* (101)-oriented alpha-cristobalite SiO2 with 4.9 Q3 Si-OH surface sites per nm², band of the Si-O stretch of OH bonded to Hf and Si (one mode per cell) at the reacting site before the step O-HfCl3* + N2H4 → O-HfCl2(NHNH2)* + HCl (earlier: HfCl4 binds at O-H and loses Cl as HCl), supercell cross-section 1.6 nm²: GGA-PBEsol (remark: such values missed their lab check in r2SCAN+rVV10; less sure, as it couples to atoms that were held) harmonic wavenumber 807 cm-1